Relaxed structures from a DFT study of a free-standing (011) film of 8 cation layers cut from polar orthorhombic (Pca21) Hf0.5Zr0.5O2; polar axis c, Hf and Zr in alternate planes, at -1.5% biaxial strain, bare

They can include metastable forms, forms that only their symmetry keeps from distorting, and reference structures, such as a clean host or a free molecule. Many lattices were held, and may come from another functional. Learned potentials proposed many of the starting structures, and made any amorphous part.

A film (8 Hf, 32 O and 8 Zr atoms), relaxed in r2SCAN+rVV10:
48
Lattice="5.1694 0 0 0.0179 7.0347 0 0 0 27.6" pbc="T T F"
O 4.186 1.685 7.007
O 1.543 1.728 7.071
O 1.117 5.281 7.233
Hf 0.353 0.13 7.349
O 3.719 4.477 7.522
Zr 0.212 3.377 7.584
Hf 2.92 1.69 8.708
O 4.097 6.864 8.732
O 1.438 0.14 9.033
Zr 2.627 5.284 8.994
O 1.757 3.376 9.163
O 4.56 2.751 9.343
O 3.927 5.045 10.622
O 3.213 1.034 10.715
Zr 5.047 6.925 10.721
O 1.345 5.383 10.863
Hf 0.381 3.522 11.046
O 0.644 1.515 11.514
O 2.17 3.303 12.089
Zr 2.529 1.353 12.618
Hf 2.917 5.059 12.636
O 4.194 6.741 12.693
O 4.72 3.895 12.795
O 1.673 6.645 13.243
O 3.706 1.758 14.308
O 1.154 1.898 14.369
Hf 5.163 0.164 14.504
O 3.055 4.543 14.599
Zr 4.996 3.454 14.877
O 0.453 5.3 15.065
O 3.703 6.936 16.008
Hf 2.512 1.763 16.128
O 1.091 0.262 16.347
Zr 2.184 5.419 16.281
O 4.132 2.883 16.628
O 1.401 3.415 16.575
O 3.506 5.104 17.831
O 2.923 1.14 18.13
Zr 4.717 7.001 18.071
O 1.026 5.444 18.151
Hf 4.997 3.672 18.468
O 0.412 1.703 18.699
Hf 2.461 5.314 19.715
Zr 2.112 1.813 19.834
O 3.569 3.396 19.847
O 4.271 6.27 19.824
O 1.149 3.71 20.073
O 1.853 0.011 20.593

A film (8 Hf, 32 O and 8 Zr atoms), relaxed in r2SCAN+rVV10:
48
Lattice="5.1694 0 0 0.0179 7.0347 0 0 0 28.2" pbc="T T F"
O 2.489 6.622 7.021
Hf 3.066 1.357 7.829
O 4.068 3.291 7.76
O 4.881 0.593 7.933
Zr 2.654 4.838 7.879
O 1.592 3.067 8.068
O 3.847 5.249 9.435
O 1.278 5.321 9.386
Hf 0.092 3.559 9.469
O 3.067 0.955 9.724
Zr 5.153 6.976 9.814
O 0.559 1.768 10.246
O 3.786 3.367 11.079
Hf 2.657 5.236 11.305
O 1.182 3.778 11.423
Zr 2.289 1.899 11.497
O 4.249 6.459 11.625
O 1.541 6.891 11.678
O 3.629 1.622 13.056
Zr 4.869 3.508 13.111
O 1.081 1.903 13.232
O 3.099 4.659 13.226
Hf 0.021 0.1 13.324
O 0.575 5.18 13.759
O 3.879 6.897 14.861
O 1.271 0.156 15.06
Hf 2.659 1.717 15.059
O 4.357 2.956 15.075
Zr 2.336 5.333 15.113
O 1.721 3.395 15.537
O 3.673 5.118 16.677
Zr 4.92 7.031 16.795
O 3.164 1.179 16.941
Hf 0.046 3.582 16.882
O 1.101 5.405 16.886
O 0.64 1.659 17.383
O 3.848 3.326 18.407
Hf 2.653 5.179 18.629
O 1.17 3.706 18.746
O 4.347 6.443 18.718
Zr 2.354 1.867 18.976
O 1.725 6.907 19.175
Zr 4.891 3.566 20.341
Hf 0.07 0.068 20.372
O 3.768 1.558 20.406
O 3.094 4.479 20.417
O 1.047 1.893 20.617
O 0.314 5.318 21.179
